PbCd5Te5S (R3)
functional: HSE06
remark: doubtful: it includes the strain energy of another functional's geometry
mixing enthalpy with respect to R3 PbCd5S6 and R3 PbCd5Te6: 17.39 meV/atom

PbCd5Te3S3 (P1)
functional: PBEsol+D3(BJ)
mixing enthalpy with respect to R3 PbCd5S6 and R3 PbCd5Te6: -16.51 meV/atom